PBEsol predicts that ZrTa2B (C2/m) has an a of 4.823 Å, a b-axis length of 8.760 Å, a unit-cell edge length c of 3.133 Å, a ρ_calc of 11.64 g/cm^3, a nearest-neighbor distance averaged over all atoms of 2.259 Å and a B–neighbour distance averaged over the 6 closest atoms of 2.276 Å.